| compound | symmetry | functional | volume [A^3/atom] |
|---|---|---|---|
| LuMnRbS3 | Cmcm, orthorhombic | r²SCAN+rVV10 | 24.8 |